Simulation summary

- beta-molybdenum digermanide, Mn incorporated on the Ge sublattice, x_Mn = 25%: PBEsol+DMFT largest lasting moment of a d shell in the paramagnet 3.097 μB, largest instantaneous moment of a d shell 3.373 μB
- Mn4GaC2As (space group P-6m2), (11-20) surface, 7.3 Å film: HSE06 computed band gap 0.00 eV
- Cu2HgGeS3Se (space group Cm), (010) surface, 3.9 Å film: r²SCAN electron affinity 4.77 eV
- CuRh3Y2 (space group R-3m), neutral vacant Rh site, 24-atom host supercell, chemical potentials taken from the elemental phases: PET-MAD-S 1.6 (machine-learned potential) formation energy 2.56 eV
- Sc3As2Se (space group Immm), (010) surface, 10.8 Å film: HSE06 (remark: doubtful: it includes the strain energy of another functional's geometry) surface energy 0.62 J/m2
- VCsP2S7 (space group C2): PBEsol formation energy -0.64 eV/atom
- MnPt4Ni5 (space group P4/m): r²SCAN volume 12.9 Å³/atom
- Co2Pt (space group I4/mmm), (110) surface, 7.4 Å film: HSE06 density of states within about 0.2 eV of the Fermi level 0.271 states/eV per atom, spin polarisation near the Fermi level -26.58 %, largest spin moment on one atom 2.298 μB
- ordered GeS0.5Se0.25Te0.25 (space group R3m), (11-20) surface plane, t_film = 5.9 Å: HSEsol ionization potential 5.39 eV
- ordered PbSe0.25Te0.75 (space group Pm), neutral Se-on-Te antisite (site 1 of 3), 32-atom host supercell, chemical potentials taken from the elemental phases: PET-MAD-S 1.6 (machine-learned potential) formation energy -0.25 eV
- ordered Hf0.25Ti0.75MoC2 (space group P-1), Si incorporated on the C sublattice (site 2 of 3), substitution level 1/24: HISS density of states within about 0.4 eV of the Fermi level 0.157 states/eV per atom
- Hf4MgS8 (space group C2/m): OFR2 density of states within about 0.4 eV of the Fermi level 0.350 states/eV per atom
- InFe2Zr2 (space group P4/mbm), Ta incorporated on the Zr sublattice, substitution level 1/12: HSE12s density of states within about 0.4 eV of the Fermi level 0.415 states/eV per atom, spin polarisation near the Fermi level 5.14 %, net spin moment of the cell 30.55 μB, largest spin moment on one atom 3.386 μB
- NbTa2Hf3C6 (space group Pmm2): r2SCAN+rVV10 density of states within about 0.4 eV of the Fermi level 0.244 states/eV per atom
- Cu2Hf (space group I4/mmm), (110) surface plane, t_film = 11.5 Å: PBEsol surface energy 1.70 J/m2
- CuSbSe (space group Pmn21), (100) surface, 9.6 Å film: PBEsol+DMFT largest lasting moment of a d shell in the paramagnet 0.006 μB, largest instantaneous moment of a d shell 0.405 μB, mass enhancement of the quasiparticles 1.002
- NbZr2LaO8 (space group C2), neutral vacant Zr site (4-fold site), supercell size: 24 atoms: TM net spin moment of the cell 4 μB, largest spin moment on one atom 0.546 μB
- Ga2IrRuSr (space group I-4m2): PBEsol density of states within about 0.2 eV of the Fermi level 0.644 states/eV per atom
- InNbTi2 (space group Fm-3m), (110) surface plane, t_film = 6.9 Å: MS-PBEl work function 4.24 eV
- Rh5CoZr2Ti4 (space group I4/mmm): HSE06 (remark: doubtful: it includes the strain energy of another functional's geometry) formation energy -0.90 eV/atom
- MnFeNiGa (space group F-43m): HISS density of states within about 0.4 eV of the Fermi level 0.723 states/eV per atom, spin polarisation near the Fermi level -67.09 %, largest spin moment on one atom 4.141 μB
- YSi3 (space group I4/mmm), Bi substituting for Y (12-fold site), 1 in 8: r²SCAN density of states within about 0.4 eV of the Fermi level 0.361 states/eV per atom
- Al4RuTaTi2 (space group Pmm2): r²SCAN density of states within about 0.4 eV of the Fermi level 0.628 states/eV per atom
- AlTi4 (space group Imma), (100) surface plane, t_film = 6.6 Å: PBEsol work function 4.30 eV
- NbZrHf2N3 (space group R3m): HSE06 density of states within about 0.2 eV of the Fermi level 0.317 states/eV per atom
- CoFe3 (space group I4/mmm), neutral vacant Fe site (site 2 of 3), Fe-rich limit, 32-atom supercell: r2SCAN+rVV10 formation energy 2.62 eV
- SnTl2F2Br2Cl2 (space group C2/m): SevenNet-0 (machine-learned potential) (remark: doubtful: it includes the strain energy of another functional's geometry) energy of mixing from Tl2SnF2Cl4 and Tl2SnF2Br4 in the C2/m structure -2.368 meV/atom
- Y4PtZn2Al (space group R-3m), Cd substituting for Zn, 1 in 8: AM05 density of states within about 0.4 eV of the Fermi level 0.609 states/eV per atom
- ordered LaP0.8Sb0.2 (space group C2/m), (100) surface plane, t_film = 6.2 Å: r²SCAN work function 2.92 eV
- GaPd2Mg (space group P4/mmm), neutral Mg-on-Pd antisite, supercell size: 32 atoms: r²SCAN mean outward shift of the defect site's first shell of neighbours 0.026 Å, largest shift of a host atom 0.106 Å
- LaSF (space group P-6m2), (11-20) surface, 4.1 Å film: PBEsol surface energy 0.57 J/m2
- Pb7SSe2Te4 (space group P1), neutral S-on-Pb antisite (site 1 of 7), 28-atom host supercell, chemical potentials taken from the elemental phases: LDA formation energy 1.71 eV